Computed values

According to r2SCAN, Y₂Sc₃N₅ [C2/m] (remark: doubtful) has an electron band mass of 0.22 m₀.